DFT results

the gas-phase dissociation Ir(acac)3 → Ir(acac)2 + acac (acac: acetylacetonato) was studied in PBE0-D3(BJ)//ωB97X-D3(BJ) (remark: not checked against measurements), where its D_0 equals 3.27 eV.

a vacuum-separated ZrO₂ (001) slab containing 6 cation planes and constructed from the antipolar orthorhombic structure (space group Pbca) (Miller indices referred to a 10.1 × 5.3 × 5.1 Å cell, 5 H₂O adsorbed per 53 Å² surface cell on each side) was studied in r2SCAN on r2SCAN+rVV10 geometries (remark: the same calculation in r2SCAN+rVV10 missed its lab check), where its surface energy γ (mean of both faces, relative to the crystal and free H2O at 0 K) equals -0.39 J m-2 and its binding energy per adsorbed H₂O relative to the pristine film (negative for favorable binding) equals -1.436 eV.

An O atom (of a hydroxyl; neighbours Ga at 2.00 Å (which has 4 O), Zn at 2.04 Å (4 O), Zn at 2.10 Å (4 O); H at 0.983 Å; 0.98 Å from the defect) at interstitial H (charge +1; as a hydroxyl; nearest metals Ga at 2.4 Å, Zn at 2.4 Å, Zn at 2.6 Å, Zn at 2.9 Å and Zn at 3.2 Å) in non-crystalline InGaZnO₄ formed by cooling at 270 kelvin per picosecond was studied in LAK ΔSCF on r2SCAN geometries (remark: a learned potential made the glass; without the cell's charged background, about 0.2 eV higher per unit of positive charge), where its O 1s BE shift vs. mean O BE of the defect-free film equals 2.12 eV.

Within GGA-PBEsol, a gold dopant on an aluminum site in sapphire (aluminum(III) oxide) (relaxed off-site Au configuration, -2 charge state) is found to have an Au self-force constant along the softest principal axis of 6.0 eV/Å², an intermediate principal on-site spring constant k_mid of gold of 16.0 eV/Å² and an Au self-force constant along the stiffest principal axis of 16.0 eV/Å².

gaseous OsF (name: osmium monofluoride) was studied in ωB97M-V//ωB97X-D3(BJ), where its sextet energy relative to the quartet (without ZPE) equals 0.22 eV.

Within ωB97M-V/C-PCM//B3LYP-D4, the aqueous cleavage of the Ge-Ge bond of GeH2(GeH3)-GeH3 (a cluster model of germanium) by HF2⁻ (3 further explicit waters, etchant at 1 mol/L, direct path with no adduct) (remark: this method missed its lab check; the change with temperature is unreliable; a lower path may exist; ωB97M-V's barriers for Ge and SiGe are far above those from measured etch rates) is found to have a log10(k_Eyring/s⁻¹) per bond at 80 °C with 1 mol/L etchant of -11.4.

an O dangling bond (backed by one Ge) near the interface of GeO2 on Ge(001) (at a depth of 5.0 Å in amorphous GeO₂ from interface 2) was studied in HSE (remark: one site in one model; shallow levels aren't counted), where its q for all EF within the Ge band gap equals -1 e.

the Ru(C₆H₆)···HI precursor complex on the gas-phase oxidative-addition pathway to RuH(C₆H₆)I (triplet electronic state) was studied in ωB97X-D3(BJ) (ωB97X-V for some structures), where its relative entropy at 298 K and 1 bar (vs. separated reactants) equals -103.0 J/(mol K).

Within r2SCAN+rVV10, a full inhibitor layer of 3-hexyne (bound by hexyne → C6H9* + ½ H2) on bare TiN(100) surface (in-plane cell area 1.78 nm², areal density of 2.8 molecules/nm²) (remark: this method missed its lab check on layers' densities and losses; its electronic state is in doubt) is found to have a mean reaction energy, ΔE_rxn, per molecule of -0.89 eV and a reaction energy of putting back the most weakly held molecule of -0.57 eV.

Within rev-vdW-DF2, gaseous MgC11H21NO3, the monomer of Mg2(dmamp)2(acac)2 (from the crystal with space group P-1, 1 formula unit per primitive cell) is found to have a permanent dipole moment of 4.99 D and a lowest vibrational frequency in the harmonic approximation of 10 cm⁻¹.

the reaction Ru(C2H5)Cp(CO)2* → Ru(C2H4)Cp(CO)2* + H* on Ru(0001) precovered with 5.0 C2H5 per nm² (in-plane cell area 1.59 nm²) was studied in rev-vdW-DF2 (remark: this method missed its lab check on clean surfaces' barriers; the layer rearranges into a higher form than its reference, and a lower one may exist; the search may have missed a lower arrangement of the layer; it binds differently on the clean surface), where its transition-state destabilisation relative to the clean surface, both energies referenced to the gas (positive = less stable) equals 2.10 eV.

the fragmentation of gaseous IF₂⁺ to IF⁺ and a neutral F atom was studied in ωB97M-V//ωB97X-D3(BJ) (remark: not checked against measurements), where its energy change on dissociation at 0 K equals 2.58 eV.

Within PBEsol ΔSCF on r2SCAN+rVV10 geometries, an F atom (in F5Mo; bonded to Mo; one of 2 alike) of the adsorbed product of the step MoF6 → MoF5* + F* on bare, unpassivated (-111) surface of the monoclinic polymorph of HfO₂ (coverage 0.76 × 10¹⁴ cm⁻²) (remark: not checked against measurements; the product may have lower forms) is found to have a ΔEB(F 1s) relative to Mo-bonded F in MoF₆ gas of -3.20 eV.

A copper dopant on a tantalum site in ditantalum carbide (Ta₂C) (P-3m1) was studied in optB86b-vdW on r2SCAN geometries (remark: not checked against measurements), where its Cu impurity formation energy, referenced to bulk Cu and bulk Ta equals 3.38 eV.

CO adsorbate on the silicon-terminated (112) face of tetragonal-phase MoSi₂ was studied in optB88-vdW//rev-vdW-DF2 (remark: the same calculation in rev-vdW-DF2 missed its lab check on binding energies), where its harmonic-oscillator adsorption free energy at 10 Pa, 200 °C equals 0.44 eV, its harmonic-oscillator adsorption free energy at 10 Pa, 300 °C equals 0.67 eV and its harmonic-oscillator adsorption free energy at 10 Pa, 400 °C equals 0.90 eV.

Within r2SCAN+rVV10, BCl3 adsorbed on H-terminated Si(100)-(2×1), one H per surface dimer atom (A = 1.18 nm² per cell) is found to have a nearest-neighbor distance from the molecule's B to surface H of 2.55 Å.

the reaction Al(CH3CH(CH3)O)I* → AlI* + CH3CH(CH3)O* on Al-terminated γ-TiAl(110) was studied in harmonic transition-state theory on optB88-vdW//rev-vdW-DF2 (remark: the same calculation in rev-vdW-DF2 missed its lab check on barriers), where its log₁₀ of the forward rate constant kf (s⁻¹) at 200 °C equals 5.7, its log₁₀ of the forward rate constant kf (s⁻¹) at 300 °C equals 6.9, its log₁₀ of the forward rate constant kf (s⁻¹) at 400 °C equals 7.7 and its common logarithm of the rate constant of the back reaction in s⁻¹ per site, at 300 °C and unit coverages equals 9.8.

An In atom (bonded to 5 O and 1 H; to 6 O without the defect; 2.04 Å from the defect) at an O vacancy holding two H (charge +2; as one H on metal and a hydroxyl; the missing O was bonded to 3 In; nearest metals In at 1.8 Å, In at 2.3 Å, In at 2.3 Å, In at 3.2 Å and In at 3.6 Å) in amorphous In-Ga-Zn-O (In:Ga:Zn = 10:1:1) was studied in r²SCAN (remark: not checked against measurements; a learned potential made the glass; without the cell's charged background, about 0.2 eV higher per unit of positive charge; with the core hole its sign may differ), where its initial-state chemical shift of the In 1s binding energy from its mean in the defect-free film equals 0.52 eV and its defect-induced initial-state shift in the In 1s binding energy of the same atom equals 0.57 eV.

Within rev-vdW-DF2, *CH₃CH(CH₃)N → *CH₃C(CH₃)N + *H on the Ni/Si-terminated NiSi(111) facet is found to have a length of the breaking C-H bond in the transition state of 1.50 Å, a ν‡ (magnitude of the imaginary frequency, fixed slab) of 694 cm⁻¹, a net Bader charge of the adsorbate at the transition state of -1.47 e and an E_ZPE(TS) − E_ZPE(IS) of -0.16 eV.

Within HSE06-D3(BJ)//r2SCAN+rVV10, the etch step (*O)3Sn(OH) + HF(g) → (*O)3SnF + H2O(g) (HF replacing OH; Sn in place of the reacting Si atom) on α-cristobalite SiO₂(101) surface with 4.9 single silanols/nm² (simulation cell of 1.63 nm²) (remark: not checked against measurements; a lower adsorbed state, with the proton already passed, may exist) is found to have an initial-state adsorption energy Ead (negative for binding) of -0.60 eV.

An iron interstitial defect in zincblende SiGe (F-43m) (an ordered alloy, charge 0, spin 1, about Td symmetry, nucleus: Fe with 4 Si at 2.41 to 2.42 Å and 6 Ge at 2.80 to 2.81 Å, part of the defect and with the most spin) was studied in HSE, where its spin density integrated over the atom's Voronoi cell equals 2.326 electrons, its s-orbital spin population in the atom's PAW sphere equals 0.011 electrons, its spin-up minus spin-down p occupation in the atom's PAW sphere equals 0.009 electrons and its d-projected spin magnetization within the atom's PAW sphere equals 2.300 electrons.

dissociative electron capture by gaseous CF₃SF₅ to form atomic fluorine and SF₅CF₂⁻ (a loose cluster of fragments) (parent molecule: trifluoromethylsulfur pentafluoride) was studied in B2GP-PLYP-D3(BJ)//ωB97X-D3(BJ) (remark: not checked against measurements), where its thermodynamic threshold energy at 0 K equals 2.14 eV.

A C atom (in C3H9Si; bonded to 3 H and Si; one of 3 alike) of reacted SiHMe3 (split into C3H9Si (on Ir) and H (on Ir)) on pristine Ir(111) (coverage 0.98 × 10¹⁴ cm⁻²) was studied in PBEsol ΔSCF on r2SCAN+rVV10 geometries (remark: not checked against measurements; other products may be lower), where its core-level C 1s binding-energy shift (relative to C bonded to 3 H and Si in gaseous SiHMe3, after adding the adsorbate-free surface's work function) equals -1.38 eV.

the AlCl₃/α-MoO₃(010) adsorption system, bare surface (molecular adsorption, coverage 0.77 nm⁻²) was studied in r2SCAN+rVV10, where its surface preparation energy (distortion to the adsorption geometry) equals 0.19 eV, its adsorbate contribution to the deformation energy equals 0.27 eV, its interaction energy of the strained adsorbate and surface in the distortion/interaction analysis equals -1.56 eV, its nonlocal dispersion component of E_ads equals -0.33 eV, its change in zero-point vibrational energy on adsorption equals 0.03 eV and its highest harmonic vibrational frequency of the adsorbate equals 581 cm⁻¹.